According to HSE06 with spin-orbit coupling where it matters, at 300 K, GaGeSe (space group R-3m, no. 166) has a m*_DOS,h (HSE06) of 0.68 m0.

According to HSE06 with spin-orbit coupling where it matters, at 300 K, BaAg2GeTe4 (space group I222) has a m*_DOS,h (HSE06) of 0.41 m0.

According to HSE06 with spin-orbit coupling where it matters, at 300 K, Ga3O3(PO4) (space group R3m, no. 160) (carriers: holes) has a m*_DOS,h (HSE06) of 8.03 m0.

At the HSE06 with spin-orbit coupling where it matters, at 300 K level, BiS2 (space group C2/m) (carriers: holes) shows a m*_DOS,h (HSE06) of 0.98 m0.

At the HSE06 with spin-orbit coupling where it matters, at 300 K level, silver thioarsenate (space group Pmn2_1, no. 31) shows a m*_DOS,h (HSE06) of 3.20 m0.

At the HSE06 with spin-orbit coupling where it matters, at 300 K level, magnesium zinc sulfide (MgZnS2) (space group Pna2_1, no. 33) (carriers: holes) shows a m*_DOS,h (HSE06) of 2.02 m0.

According to HSE06 with spin-orbit coupling where it matters, at 300 K, copper indium aluminum selenide (Cu4In3AlSe8) (space group P1, no. 1) has a m*_DOS,h (HSE06) of 0.98 m0.

At the HSE06 with spin-orbit coupling where it matters, at 300 K level, chalcopyrite CuBSe2 (space group I-42d, no. 122) shows a m*_DOS,h (HSE06) of 0.52 m0.

According to HSE06 with spin-orbit coupling where it matters, at 300 K, CdZn2Te3 (space group Cc) has a m*_DOS,h (HSE06) of 0.68 m0.

According to HSE06 with spin-orbit coupling where it matters, at 300 K, cadmium zinc sulfide (Cd4ZnS5) (space group Cmc2_1, no. 36) (carriers: holes) has a m*_DOS,h (HSE06) of 1.33 m0.

At the HSE06 with spin-orbit coupling where it matters, at 300 K level, Bi2OSe2 (space group P4/nmm, no. 129) (carriers: holes) shows a m*_DOS,h (HSE06) of 0.99 m0.

At the HSE06 with spin-orbit coupling where it matters, at 300 K level, indium tin telluride (In2SnTe) (space group I-42d, no. 122) shows a m*_DOS,h (HSE06) of 0.66 m0.

According to HSE06 with spin-orbit coupling where it matters, at 300 K, CdAl4As4Se (space group R3m) has a m*_DOS,h (HSE06) of 0.65 m0.

At the HSE06 with spin-orbit coupling where it matters, at 300 K level, ZnGaAsS (space group R3m, no. 160) shows a m*_DOS,h (HSE06) of 0.39 m0.

According to HSE06 with spin-orbit coupling where it matters, at 300 K, Cu2CdGeTe2Se2 (space group C2, no. 5) has a m*_DOS,h (HSE06) of 0.44 m0.

At the HSE06 with spin-orbit coupling where it matters, at 300 K level, Cd2SeS (space group Pna2_1, no. 33) (carriers: holes) shows a m*_DOS,h (HSE06) of 1.03 m0.

At the HSE06 with spin-orbit coupling where it matters, at 300 K level, mercury zinc sulfide (HgZn4S5) (space group R3m, no. 160) shows a m*_DOS,h (HSE06) of 2.28 m0.

According to HSE06 with spin-orbit coupling where it matters, at 300 K, Ag2SiP2 (space group I-42d) has a m*_DOS,h (HSE06) of 0.28 m0.

At the HSE06 with spin-orbit coupling where it matters, at 300 K level, OsSbS (space group P21/c) shows a m*_DOS,h (HSE06) of 2.20 m0.

At the HSE06 with spin-orbit coupling where it matters, at 300 K level, HgBeTe2 (space group I-42d) shows a m*_DOS,h (HSE06) of 0.54 m0.

At the HSE06 with spin-orbit coupling where it matters, at 300 K level, silver beryllium tin sulfide (Ag2BeSnS4) (space group I-4, no. 82) shows a m*_DOS,h (HSE06) of 1.98 m0.

At the HSE06 with spin-orbit coupling where it matters, at 300 K level, α-neodymium sesquisulfide (remark: without spin-orbit coupling) shows a m*_DOS,h (HSE06) of 1.98 m0.

At the HSE06 with spin-orbit coupling where it matters, at 300 K level, Zn8Te7S (space group F-43m, no. 216) shows a m*_DOS,h (HSE06) of 0.74 m0.

At the HSE06 with spin-orbit coupling where it matters, at 300 K level, defect chalcopyrite cadmium gallium selenide (space group I-4, no. 82) shows a m*_DOS,h (HSE06) of 0.68 m0.